Calculated properties

Q: What does transition-state theory on r2SCAN+rVV10 give for Si2Cl6 adsorbed on non-crystalline SiO$_2$ with 4.1 surface OH groups per square nanometer (in-plane cell area 1.45 nm²) (remark: not checked against measurements; one patch of a glass that a learned potential made; the slab has a lower form)?
A: The Arrhenius activation energy of molecular desorption (250 °C) is 0.66 eV, the log10 of the prefactor of molecular desorption in s⁻¹ (250 °C) is 17.0, the log10 of the rate constant of molecular desorption in s⁻¹ (150 °C) is 9.1, the log10 of the rate constant of molecular desorption in s⁻¹ (250 °C) is 10.6, the log10 of the rate constant of molecular desorption in s⁻¹ (350 °C) is 11.6 and the log10 of the rate constant of molecular desorption in s⁻¹ (450 °C) is 12.3.

Q: What does transition-state theory on r2SCAN+rVV10 give for H2O adsorbed on a full inhibitor layer of (dimethylamino)trimethylsilane (bound by SiMe3(NMe2) + H* → SiC3H9* + C2H7N; 2.0 per nm²) on β-Si$_3$N$_4$(0001) surface with OH and NH densities of 6.0 and 6.0 nm⁻², respectively (in-plane cell area 1.50 nm²) (remark: this method missed its lab check on layers' densities and losses; the slab has a lower form)?
A: The Arrhenius activation energy of molecular desorption (250 °C) is 0.33 eV, the log10 of the prefactor of molecular desorption in s⁻¹ (250 °C) is 15.8, the log10 of the rate constant of molecular desorption in s⁻¹ (150 °C) is 11.8, the log10 of the rate constant of molecular desorption in s⁻¹ (250 °C) is 12.6 and the log10 of the rate constant of molecular desorption in s⁻¹ (350 °C) is 13.1.